Calculated properties

Q: What does DLPNO-CCSD(T)/CBS//B3LYP-D4 plus ωB97M-V/SMD solvation give for the aqueous cleavage of the Si-P bond of SiH2(OH)-PH2 (a cluster model of phosphorus-doped silicon) by HF with H3O⁺ (3 further explicit waters, etchant at 1 mol/L, its parts already together, associative path) (remark: this method missed its lab check)?
A: The Gibbs energy barrier at 25 °C (largest rise from the reactants or any minimum reached first) is 60.1 kJ/mol and the log10 of the Eyring rate per bond in s⁻¹ (25 °C, 1 mol/L of preassociated etchant) is 2.3.

Q: What does r2SCAN+rVV10 give for the band of the O-H stretch of weakly hydrogen-bonded OH bonded to Si (one mode per cell) at the reacting site before the step O-Ru(C5H5)(CO)2* + H2O → O-Ru(OH)(CO)2* + CpH (earlier: RuCpEt(CO)2 binds at O-H and loses Et as C2H6) on OH-terminated α-cristobalite SiO2(101) with 4.9 single Si-OH groups per nm² (1.6 nm² cell)?
A: The mean length of the stretching bonds is 0.961 Å, the Cartesian force constant between the bond's two atoms (along the bond) is 50.0 eV/Å² and the hydrogen-bond length from H to O is 2.29 Å.

Q: What does DFT (r2SCAN) give for Hf_Al–Zr_Al in α-Al2O3 (charge -2)?
A: The Bader charge of Al (one atom 3.0 Å from the defect's centre) is 2.50 e, the Bader charge of O (mean over 2 atoms 3.1 Å from the defect's centre) is -1.63 e, the Bader charge of O (mean over 2 atoms 3.3 Å from the defect's centre) is -1.63 e, the Bader charge of Al (one atom 3.7 Å from the defect's centre) is 2.50 e and the Bader charge of O (one atom 4.7 Å from the defect's centre) is -1.66 e.

Q: What does r2SCAN on HSE06 geometries give for N_P–P_In in cubic InP [F-43m, no. 216] (charge +1, spin 1/2, about C3v symmetry, nucleus: In with 4 P at 2.55 to 2.56 Å, 4.43 Å from the atom with the most spin, mean of 3 alike) (remark: this charge is never the stable one)?
A: The net spin on the atom (in its Voronoi cell) is -0.001 electrons.